Calculated properties

Within SevenNet-0 (machine-learned potential), Mg2TiSiO6 in #148 (R-3-ordered, unlike-pair fraction 100%) is found to have a G_VRH of 75.42 GPa, a Young's modulus E in the Hill approximation of 197.0 GPa, a highest Γ-point phonon frequency of the simulation cell of 807.3 cm-1, a ΔE relative to the R3 configuration of 6.640 meV/atom, a Voigt-Reuss-Hill Poisson ratio ν_VRH of 0.306 and a longitudinal wave velocity of the polycrystalline aggregate of 8.506 km s⁻¹.

Sn2GeSi in #156 was studied in GFN1-xTB (tight binding), where its G_VRH equals 21.30 GPa, its Young's modulus E in the Hill approximation equals 57.63 GPa, its second-order elastic constant C11 equals 94.46 GPa, its second-order elastic constant C12 equals 49.35 GPa, its second-order elastic constant C13 equals 47.99 GPa and its second-order elastic constant C33 equals 108.4 GPa.

Within MACE-MPA-0 (machine-learned potential), CoFe2Pt4Ni5 in Pmm2 is found to have a G_VRH of 93.72 GPa and a Young's modulus E in the Hill approximation of 245.6 GPa.

Fe3CoPtNi intermetallic in #99 was studied in EAM (force field) (remark: doubtful: it relaxed to a cell whose proportions differ from the given one's by over 8%), where its G_VRH equals 68.58 GPa, its Young's modulus E in the Hill approximation equals 184.1 GPa, its second-order elastic constant C11 equals 237.0 GPa, its second-order elastic constant C12 equals 183.2 GPa, its second-order elastic constant C13 equals 171.9 GPa and its second-order elastic constant C33 equals 222.4 GPa.

L12 Fe3Pt was studied in EAM (force field), where its G_VRH equals 36.02 GPa, its Young's modulus E in the Hill approximation equals 100.5 GPa, its second-order elastic constant C11 equals 170.1 GPa, its second-order elastic constant C12 equals 153.4 GPa, its second-order elastic constant C44 equals 84.19 GPa and its Voigt-Reuss-Hill Poisson ratio ν_VRH equals 0.395.

CdO (cadmium oxide) in #216 was studied in DFT-PBEsol, where its G_VRH equals 15.40 GPa, its Young's modulus E in the Hill approximation equals 44.05 GPa, its second-order elastic constant C11 equals 112.8 GPa, its second-order elastic constant C12 equals 100.8 GPa and its second-order elastic constant C44 equals 28.38 GPa.

Be in P63/mmc was studied in MACE-MPA-0 (machine-learned potential), where its G_VRH equals 132.9 GPa, its Young's modulus E in the Hill approximation equals 315.8 GPa, its second-order elastic constant C11 equals 317.4 GPa, its second-order elastic constant C12 equals 90.20 GPa, its second-order elastic constant C13 equals 89.46 GPa and its second-order elastic constant C33 equals 348.8 GPa. Experiment gives Be (P63/mmc) a shear modulus of 141 GPa, a Young's modulus of 303 GPa (fiber), a C11 of 292.3 GPa (single crystal, 298 K, adiabatic), a C12 of 26.7 GPa (single crystal, 298 K, adiabatic), a C13 of 14 GPa (hcp, single crystal, 298 K) and a C33 of 336.4 GPa (single crystal, 298 K, adiabatic).

Within PET-OMat-S (machine-learned potential), SbO in #221 is found to have a G_VRH of 36.45 GPa, a Young's modulus E in the Hill approximation of 98.30 GPa, a second-order elastic constant C11 of 207.8 GPa, a second-order elastic constant C12 of 58.10 GPa, a second-order elastic constant C44 of 21.50 GPa and a Voigt-Reuss-Hill Poisson ratio ν_VRH of 0.348.

Ge3S5Se in #156 was studied in PET-OMat-S+D3(BJ) (machine-learned potential), where its G_VRH equals 20.13 GPa, its Young's modulus E in the Hill approximation equals 52.39 GPa, its second-order elastic constant C11 equals 134.6 GPa, its second-order elastic constant C12 equals 47.75 GPa, its second-order elastic constant C13 equals 17.08 GPa and its second-order elastic constant C33 equals 40.93 GPa.

Within DFT-PBE, rutile-type zirconia in #136 is found to have a G_VRH of 91.83 GPa, a Young's modulus E in the Hill approximation of 238.6 GPa, a second-order elastic constant C11 of 238.0 GPa, a second-order elastic constant C12 of 171.2 GPa and a second-order elastic constant C13 of 140.3 GPa. As measured, ZrO2 (monoclinic, P21/c) has a shear modulus of 96.3 GPa (polycrystal, 298 K). As measured, ZrO2 (phase not stated) has a Young's modulus of 210 GPa (approximate).

Within PET-OMat-S (machine-learned potential), Ta2VCN2 in #38 is found to have a G_VRH of 159.1 GPa and a Young's modulus E in the Hill approximation of 401.0 GPa.

Within PET-MAD-S 1.6 (machine-learned potential), SrWO4 (strontium tungstate) in #141 is found to have a G_VRH of 23.70 GPa, a Young's modulus E in the Hill approximation of 63.66 GPa, a second-order elastic constant C11 of 128.3 GPa, a second-order elastic constant C12 of 27.69 GPa, a second-order elastic constant C13 of 37.80 GPa and a second-order elastic constant C33 of 148.9 GPa.

WNiSi4 in C2/m was studied in PET-OMat-S (machine-learned potential), where its G_VRH equals 59.80 GPa, its Young's modulus E in the Hill approximation equals 159.7 GPa, its Voigt-Reuss-Hill Poisson ratio ν_VRH equals 0.336, its longitudinal wave velocity of the polycrystalline aggregate equals 5.949 km s⁻¹, its polycrystalline transverse sound velocity equals 2.960 km s⁻¹ and its elastic-constant Debye temperature TD equals 406.5 K.

Within PET-OMAD-S (machine-learned potential), Pb3SiS8 in #166 is found to have a G_VRH of 16.82 GPa, a Young's modulus E in the Hill approximation of 43.18 GPa, a second-order elastic constant C11 of 50.07 GPa, a second-order elastic constant C12 of 14.69 GPa, a second-order elastic constant C13 of 25.46 GPa and a second-order elastic constant C33 of 82.42 GPa.

Within MACE-MPA-0 (machine-learned potential), SrInSn intermetallic in #62 is found to have a G_VRH of 13.95 GPa and a Young's modulus E in the Hill approximation of 36.74 GPa.

Within PET-OMat-S (machine-learned potential), TaAgAl2 intermetallic in #139 is found to have a G_VRH of 44.04 GPa, a Young's modulus E in the Hill approximation of 117.9 GPa, a second-order elastic constant C11 of 201.0 GPa, a second-order elastic constant C12 of 72.41 GPa, a second-order elastic constant C13 of 100.6 GPa and a second-order elastic constant C33 of 150.2 GPa.

AlN in Fm-3m (on the lattice of TiN) was studied in DFT-PBEsol, where its G_VRH equals 147.5 GPa, its Young's modulus E in the Hill approximation equals 339.0 GPa, its second-order elastic constant C11 equals 241.6 GPa, its second-order elastic constant C12 equals 120.7 GPa and its second-order elastic constant C44 equals 264.0 GPa. In the lab, unstrained AlN (P63mc) shows a shear modulus of 128 GPa (isotropic average) and a Young's modulus of 320 GPa (ceramic, 170 W/m/K grade substrate).

CsCl-type SiCo was studied in DFT-r2SCAN (remark: doubtful: the cell is unstable against strain in DFT), where its G_VRH equals 86.96 GPa, its Young's modulus E in the Hill approximation equals 230.2 GPa, its second-order elastic constant C11 equals 311.1 GPa, its second-order elastic constant C12 equals 170.6 GPa, its second-order elastic constant C44 equals 100.3 GPa and its Voigt-Reuss-Hill Poisson ratio ν_VRH equals 0.324.

Within PET-MAD-S 1.6 (machine-learned potential), cubic perovskite CaMoO3 in #221 is found to have a G_VRH of 59.97 GPa, a Young's modulus E in the Hill approximation of 162.8 GPa, a second-order elastic constant C11 of 344.7 GPa, a second-order elastic constant C12 of 112.6 GPa, a second-order elastic constant C44 of 37.26 GPa and a Voigt-Reuss-Hill Poisson ratio ν_VRH of 0.357.

Ti2SnSiO8 in #47 was studied in rigid-ion Morse (force field), where its G_VRH equals 110.6 GPa, its Young's modulus E in the Hill approximation equals 287.8 GPa, its Voigt-Reuss-Hill Poisson ratio ν_VRH equals 0.302, its longitudinal wave velocity of the polycrystalline aggregate equals 8.849 km s⁻¹, its polycrystalline transverse sound velocity equals 4.717 km s⁻¹ and its elastic-constant Debye temperature TD equals 720.6 K.

ZrSSe in #156 was studied in PBE+D3(BJ), where its G_VRH equals 26.90 GPa, its Young's modulus E in the Hill approximation equals 65.31 GPa, its second-order elastic constant C11 equals 124.5 GPa, its second-order elastic constant C12 equals 25.25 GPa and its second-order elastic constant C13 equals 9.42 GPa.

WTiRh3Al7 intermetallic in #149 was studied in PET-OMAD-S (machine-learned potential), where its G_VRH equals 60.25 GPa, its Young's modulus E in the Hill approximation equals 158.6 GPa, its second-order elastic constant C11 equals 227.3 GPa, its second-order elastic constant C12 equals 122.3 GPa, its second-order elastic constant C13 equals 81.62 GPa and its second-order elastic constant C33 equals 268.5 GPa.

Within PET-MAD-S 1.6 (machine-learned potential), CuIn2PS2 in #119 is found to have a G_VRH of 26.93 GPa, a Young's modulus E in the Hill approximation of 71.39 GPa, a second-order elastic constant C11 of 118.5 GPa, a second-order elastic constant C12 of 34.14 GPa, a second-order elastic constant C13 of 56.60 GPa and a second-order elastic constant C33 of 83.54 GPa.

Within SevenNet-0 (machine-learned potential), Fe2PtCo intermetallic in #139 is found to have a G_VRH of 33.91 GPa, a Young's modulus E in the Hill approximation of 95.43 GPa, a second-order elastic constant C11 of 176.9 GPa, a second-order elastic constant C12 of 170.3 GPa, a second-order elastic constant C13 of 148.9 GPa and a second-order elastic constant C33 of 260.9 GPa.

Within PET-OMAD-S (machine-learned potential), Ti3Hg intermetallic in #221 is found to have a G_VRH of 35.18 GPa, a Young's modulus E in the Hill approximation of 96.13 GPa, a second-order elastic constant C11 of 143.2 GPa, a second-order elastic constant C12 of 108.4 GPa, a second-order elastic constant C44 of 56.18 GPa and a Voigt-Reuss-Hill Poisson ratio ν_VRH of 0.366.

KRbGe2O3 in #166 was studied in MACE-MPA-0 (machine-learned potential), where its G_VRH equals 20.03 GPa, its Young's modulus E in the Hill approximation equals 49.15 GPa, its second-order elastic constant C11 equals 91.82 GPa, its second-order elastic constant C12 equals 26.57 GPa, its second-order elastic constant C13 equals 8.39 GPa and its second-order elastic constant C33 equals 35.40 GPa.

PtFe5 intermetallic in #65 was studied in EAM (force field), where its G_VRH equals 88.61 GPa and its Young's modulus E in the Hill approximation equals 233.4 GPa.

Within PET-OMat-S (machine-learned potential), Al6N3AsP2 in P31m is found to have a G_VRH of 57.50 GPa, a Young's modulus E in the Hill approximation of 146.1 GPa, a second-order elastic constant C11 of 173.2 GPa, a second-order elastic constant C12 of 55.70 GPa, a second-order elastic constant C13 of 67.01 GPa and a second-order elastic constant C33 of 243.0 GPa.

InB3N4 in P3m1 was studied in PET-MAD-S 1.6 (machine-learned potential), where its G_VRH equals 140.7 GPa, its Young's modulus E in the Hill approximation equals 355.2 GPa, its second-order elastic constant C11 equals 401.4 GPa, its second-order elastic constant C12 equals 84.26 GPa, its second-order elastic constant C13 equals 192.0 GPa and its second-order elastic constant C33 equals 615.2 GPa.

Within SevenNet-l3i5 (machine-learned potential), zirconium niobium carbide (Zr7NbC4) in #160 is found to have a G_VRH of 44.69 GPa, a Young's modulus E in the Hill approximation of 119.2 GPa, a second-order elastic constant C11 of 191.8 GPa, a second-order elastic constant C12 of 90.68 GPa, a second-order elastic constant C13 of 78.82 GPa and a second-order elastic constant C33 of 199.7 GPa.

Cu2MgSi2O6 in #148 was studied in MACE-MPA-0 (machine-learned potential), where its G_VRH equals 15.43 GPa, its Young's modulus E in the Hill approximation equals 41.60 GPa, its second-order elastic constant C11 equals 189.7 GPa, its second-order elastic constant C12 equals 109.0 GPa, its second-order elastic constant C13 equals 8.95 GPa and its second-order elastic constant C33 equals 19.73 GPa.

Within PET-OMAD-S (machine-learned potential), aluminum gallium nitride (Al5GaN6) in #123 is found to have a G_VRH of 201.3 GPa, a Young's modulus E in the Hill approximation of 478.0 GPa, a second-order elastic constant C11 of 581.1 GPa, a second-order elastic constant C12 of 19.92 GPa, a second-order elastic constant C13 of 169.4 GPa and a second-order elastic constant C33 of 413.8 GPa.